HfNi3Si4 (Pm) by DFT (PBEsol) => volume 13 Å³ per atom
CaPt2Al (P4/mmm) by DFT (PBEsol) => formation energy -0.9 eV per atom